Computed values

According to PBEsol, monoclinic Rb$_{3}$NaAuICl$_{2}$ (Pm) has a mean electron effective mass of 0.64 electron masses.